DFT results

Compound, Symmetry, Theory, Longitudinal speed of sound in a polycrystal [km/s], Transverse speed of sound in a polycrystal [km/s], Elastic Debye temperature [K]
ordered FeIr2Ga0.5Al0.5, #123, r2SCAN+rVV10, 5.035, 2.488, 349.4